DFT results

formula & space group & system & theory & remark & result \\
\hline
PtAuAg2 & Pmm2 & Ni substituting for Ag (next to 6 Ag, 4 Au and 2 Pt), 1 in 16 & r2SCAN meta-GGA & - & density of electronic states g(E) within roughly 0.4 eV on either side of the Fermi level 0.451 states/eV per atom \\
Hf$_{15}$TiIr$_{8}$ & R$\bar{3}$m & - & r²SCAN+SOC & - & density of electronic states g(E) within roughly 0.4 eV on either side of the Fermi level 0.783 states/eV per atom \\
NbVF$_{6}$ & Fm$\bar{3}$m & neutral vanadium monovacancy, 32-atom cell & GGA-PBEsol & not the ground state & density of electronic states g(E) within roughly 0.4 eV on either side of the Fermi level 0.430 states/eV per atom; spin polarisation in the vicinity of the Fermi level -18.21 %; total magnetization of the cell 7 Bohr magnetons; maximum site-projected spin moment 2.062 Bohr magnetons \\
Ti$_{5}$Mo$_{5}$Ge$_{3}$Si$_{3}$ & Cm & Zr at the Ti position (next to 2 Ge, 2 Mo, 3 Si and 4 Ti), 1 in 10 & N12 & - & density of electronic states g(E) within roughly 0.4 eV on either side of the Fermi level 0.615 states/eV per atom \\
Ta$_{3}$Te$_{4}$ & P6$_{3}$/m & - & r2SCAN meta-GGA & - & density of electronic states g(E) within roughly 0.4 eV on either side of the Fermi level 0.373 states/eV per atom \\
Y3Co7Ni2 & C2/m & neutral Ni vacancy, 36-atom cell & GGA-PBEsol & doubtful: it relaxed to a cell whose proportions differ from the given one's by over 8% & density of electronic states g(E) within roughly 0.4 eV on either side of the Fermi level 1.225 states/eV per atom; spin polarisation in the vicinity of the Fermi level -48.66 %; total magnetization of the cell 22.81 Bohr magnetons; maximum site-projected spin moment 1.282 Bohr magnetons \\
cubic perovskite BaNbO$_{3}$ & Pm$\bar{3}$m & Cd at the Nb position, 1 in 8 & HSE06 hybrid DFT & - & density of electronic states g(E) within roughly 0.4 eV on either side of the Fermi level 0.147 states/eV per atom \\
Sc$_{3}$AuO & I4/mcm & neutral O monovacancy, 30-atom cell & OFR2 & - & density of electronic states g(E) within roughly 0.4 eV on either side of the Fermi level 0.469 states/eV per atom \\
Zr4CN3 & P4/mmm & Ge substituting for C, 1 in 4 & GGA-PBEsol & - & density of electronic states g(E) within roughly 0.4 eV on either side of the Fermi level 0.308 states/eV per atom \\
WAlO$_{4}$ & Cmmm & - & r2SCAN meta-GGA & - & density of electronic states g(E) within roughly 0.4 eV on either side of the Fermi level 0.168 states/eV per atom \\
Hf2NiAl3 & P63/mmc & - & HSEsol & - & density of electronic states g(E) within roughly 0.4 eV on either side of the Fermi level 0.607 states/eV per atom \\
SnSb$_{3}$ & R$\bar{3}$m & Al at the Sb position, 1 in 24 & vdW-DF-C09 & - & density of electronic states g(E) within roughly 0.4 eV on either side of the Fermi level 0.384 states/eV per atom \\
TaMo4S10 & Cm & neutral S vacancy (site 6 of 10), 30-atom cell & rVV10 & - & density of electronic states g(E) within roughly 0.4 eV on either side of the Fermi level 0.296 states/eV per atom \\
Co$_{5}$PtAl$_{6}$ & Cmmm & neutral Co monovacancy (site 2 of 3), 36-atom cell & r2SCAN meta-GGA & - & density of electronic states g(E) within roughly 0.4 eV on either side of the Fermi level 0.365 states/eV per atom; spin polarisation in the vicinity of the Fermi level 29.71 %; total magnetization of the cell 5.649 Bohr magnetons; maximum site-projected spin moment 0.872 Bohr magnetons \\
Y$_{5}$Au$_{2}$Sb & I4/mcm & Li at the Au position, 1 in 8 & r2SCAN meta-GGA & - & density of electronic states g(E) within roughly 0.4 eV on either side of the Fermi level 0.795 states/eV per atom \\
Hf$_{6}$ReW$_{2}$Pt$_{3}$ & Cmmm & - & SCAN & - & density of electronic states g(E) within roughly 0.4 eV on either side of the Fermi level 0.572 states/eV per atom \\
ScZr4TiSi4 & P4/m & Ni substituting for Si, 1 in 16 & DFT-LDA & - & density of electronic states g(E) within roughly 0.4 eV on either side of the Fermi level 0.881 states/eV per atom \\
Sc$_{2}$RhIn$_{8}$ & P4/mmm & - & r2SCAN meta-GGA & - & density of electronic states g(E) within roughly 0.4 eV on either side of the Fermi level 0.355 states/eV per atom \\
B20 NiSi & - & - & AM05 & - & density of electronic states g(E) within roughly 0.4 eV on either side of the Fermi level 0.355 states/eV per atom \\
SrTiSn$_{3}$ & P6$_{3}$/mmc & - & MS-B86bl & - & density of electronic states g(E) within roughly 0.4 eV on either side of the Fermi level 0.619 states/eV per atom \\
Ta$_{2}$PtAl$_{3}$ & R$\bar{3}$m & neutral Pt monovacancy, 24-atom cell & HISS & - & density of electronic states g(E) within roughly 0.4 eV on either side of the Fermi level 0.354 states/eV per atom \\
Sb$_{8}$Se$_{3}$ & C2/m & - & r²SCAN+D3(BJ) & - & density of electronic states g(E) within roughly 0.4 eV on either side of the Fermi level 0.146 states/eV per atom \\
WMo$_{2}$Ru$_{5}$ & Fmm2 & neutral W-on-Ru antisite defect (site 1 of 3), 32-atom cell & GGA-PBEsol & - & density of electronic states g(E) within roughly 0.4 eV on either side of the Fermi level 0.929 states/eV per atom \\
L12 FePt$_{3}$ & - & Sc at the Fe position, 1 in 8 & HSE06 hybrid DFT & not the ground state & density of electronic states g(E) within roughly 0.4 eV on either side of the Fermi level 0.351 states/eV per atom; spin polarisation in the vicinity of the Fermi level -22.99 %; total magnetization of the cell 38 Bohr magnetons; maximum site-projected spin moment 3.872 Bohr magnetons \\